Calculated properties

DFT-r2SCAN gives orthorhombic GdNiO3 in Pnma, #62 a formation enthalpy of -2.46 eV atom⁻¹.
DFT-r2SCAN gives monoclinic HfS3Sn in P2_1/c, #14 a formation enthalpy of -1.25 eV atom⁻¹.
DFT-r2SCAN gives monoclinic Ca3Mn2P4 in C2/m, #12 a formation enthalpy of -1.09 eV atom⁻¹.
DFT-r2SCAN predicts that tetragonal Bi2Hf5Ir in I4/mcm, #140 has a formation enthalpy of -0.42 eV atom⁻¹.
r2SCAN+U+rVV10 gives normal spinel Mg2O4Ti a formation enthalpy of -3.19 eV atom⁻¹. In experiments on it, the formation enthalpy is -2163.3 kJ/mol (298 K).
DFT-r2SCAN gives Zr3VBeB7 in P3m1 a formation enthalpy of -0.90 eV atom⁻¹.
DFT-r2SCAN predicts that monoclinic B3F5O2 in P2_1, #4 has a formation enthalpy of -2.85 eV atom⁻¹.
r2SCAN+U gives Sr3WO6 in P21/c a formation enthalpy of -2.98 eV atom⁻¹.
DFT-HSE06 gives KMo2O4 in P-1 a formation enthalpy of -1.88 eV atom⁻¹.
DFT-HSE06 predicts that tetragonal Bi2Ge2Mg7 in P-4m2, #115 has a formation enthalpy of -0.31 eV atom⁻¹.
rVV10 predicts that In2AsTe4 in R-3m has a formation enthalpy of -0.14 eV atom⁻¹.
DFT-r2SCAN predicts that Ag2Cd2GaAsSe6 in Cm has a formation enthalpy of -0.45 eV atom⁻¹.